First-principles data

We ran MACE-MPA-0 (machine-learned potential) on Nb2Mn3Ge (R-3m) and found that its elastic modulus C44 is 55.44 GPa, its ν_VRH is 0.331, its polycrystalline longitudinal sound velocity is 5.479 km/s, its polycrystalline transverse sound velocity is 2.752 km/s and its Debye temperature from elastic constants is 384.0 K.
We ran HSE on MgCd2ZnS4 (P-42m) and found that its calculated direct gap Eg,dir is 2.863 eV and its mh* (harmonic average over directions) is 0.476 m_0.
When MgScTi (P3m1) is calculated with optPBE-vdW, the formation energy is 0.08 eV atom⁻¹.
We ran BLYP on Mg2Y2LuIn (P-3m1) (-1.5% biaxial strain in the (0001) plane) and found that its density of states within about 0.2 eV of the Fermi energy is 0.853 states/eV per atom, its strain energy per atom is 4.652 meV per atom and its mean in-plane stress σ∥ (positive = tensile) is -1.857 GPa.
When InGa2AlSb4 (I-4) is calculated with HSE, the calculated bandgap is 0.97 eV.
We ran r²SCAN on BaCaLa2Ir (P4/mmm) and found that its ρ0 × λ (∥ c) is 23.72 10⁻¹⁶ Ω m².
When RbPbSbBr6 (P312) is calculated with GGA-PBEsol, the G_VRH is 3.14 GPa, the polycrystalline Young's modulus (Hill) is 8.50 GPa, the elastic modulus C11 is 20.08 GPa, the elastic modulus C12 is 14.14 GPa, the elastic modulus C13 is 7.55 GPa and the elastic modulus C33 is 7.68 GPa.
We ran GGA-PBEsol on InGa3As2Bi2 (Amm2) and found that its bulk modulus K is 49 GPa.
We ran SevenNet-l3i5 (machine-learned potential) on Cd5S3Se2 (I-4m2) (uniaxial strain ∥ [001]: -1%) and found that its average volume per atom is 27.6 A^3/atom.
When HfZrTa2Si2 (I4mm) is calculated with PET-OMAD-S (machine-learned potential), the bulk modulus K is 155 GPa.
We ran PET-MAD-S 1.6 (machine-learned potential) on KYSTe (R3m) and found that its formation energy is -1.94 eV atom⁻¹.
When CaAsPN4 (Cc) is calculated with HSE (remark: doubtful: it includes the strain energy of another functional's geometry), the mixing energy relative to CaP2N4 and CaAs2N4 in the Cc structure is 12.8 meV per atom.
We ran r²SCAN+D3(BJ)-ATM on Au4H4SeS3 (Cm) (-1.6% (100) biaxial strain) and found that its calculated bandgap is 1.73 eV.
When Hf2Ti4C3N (C2) is calculated with PET-OMat-S (machine-learned potential), the G_VRH is 116.6 GPa, the polycrystalline Young's modulus (Hill) is 286.8 GPa, the maximum phonon frequency at Γ (simulation cell) is 631.5 cm⁻¹, the mixing energy relative to HfTi2N2 and HfTi2C2 in the Immm structure is -18.04 meV per atom, the ν_VRH is 0.229 and the polycrystalline longitudinal sound velocity is 6.615 km/s.
We ran MVS on C40 CrSi2 (uniaxial strain ∥ [11-20]: +3%) and found that its calculated direct gap Eg,dir is 0.448 eV. When unstrained CrSi2 (P6222) is measured, the smallest direct gap is 0.67 eV (optical absorption).
We ran GGA-PBEsol on Nb5Pt (Cmmm) and found that its bulk modulus K is 207 GPa.
We ran HSE on IrO2 (P4_2/mnm) and found that its density of states within about 0.2 eV of the Fermi energy is 0.386 states/eV per atom.
When MgGaPd2 (Fm-3m) is calculated with SevenNet-0 (machine-learned potential), the average volume per atom is 15.4 A^3/atom.
We ran HSE on In4AlPAs4 (Imm2) (at 3 GPa) and found that its frequency of the lowest Γ-point optical mode (negative values denote imaginary frequencies) is 46.51 cm⁻¹.
We ran GGA-PBEsol on Be2CdZnO4 (P3m1) (remark: doubtful) and found that its mh* (harmonic average over directions) is 0.751 m_0.
When Pb2HgS2Se (P-3m1) is calculated with OFR2, the electron effective mass is 0.21 m_0.
When NaLuAs2O7 (C2) (lattice fixed to that of NaScAs2O7) is calculated with WC, the calculated direct gap Eg,dir is 3.186 eV.
We ran r²SCAN on Rb3Cr3Se2S4 (P1) and found that its calculated bandgap is 1.65 eV.
We ran r²SCAN on MoMn2Al (Fm-3m) (-4.5% biaxial strain in the (001) plane, other dimensions held) (remark: doubtful) and found that its frequency of the lowest Γ-point optical mode (negative values denote imaginary frequencies) is 190.4 cm⁻¹.
When Na2PbSnCl6 (R3) is calculated with optB88-vdW (remark: doubtful: it includes the strain energy of another functional's geometry), the formation energy is -1.60 eV atom⁻¹.
When Cu2InGaO4 (Pnnm) is calculated with LDA, the formation energy is -1.49 eV atom⁻¹.
We ran GGA-PBEsol on Ba2ScAuO4 (P4/mmm) (lattice fixed to that of Ba2ScAgO4) and found that its static relative permittivity is 21.5.
We ran optB88-vdW on W2Cr3Fe (Amm2) (lattice fixed to that of W2Cr3Mo) and found that its magnetic moment per atom is 0.37 μ_B/atom.
When Ag3SbO4 (P-43n) is calculated with MACE-MPA-0 (machine-learned potential), the average volume per atom is 16.0 A^3/atom.
We ran rVV10 on ScBrI2 (C2/m) (at 1.5 GPa) (remark: without LO-TO splitting) and found that its highest optical phonon frequency at Γ is 259 cm⁻¹.
We ran SevenNet-0 (machine-learned potential) on Ti10PbSi (C2/m) (remark: doubtful: it relaxed to a cell whose proportions differ from the given one's by over 8%; without LO-TO splitting) and found that its highest optical phonon frequency at Γ is 245 cm⁻¹.
When Ta2WO8 (Cm) (+1.5% (001) biaxial strain) is calculated with r²SCAN, the average volume per atom is 14.1 A^3/atom.